Calculated properties

Calculations on BaO<sub>8</sub>SnV<sub>2</sub> [P-3m1] with CHGNet 0.3.0 (machine-learned potential) (remark: without LO-TO splitting) yield a highest Γ-point phonon frequency of 894 cm-1.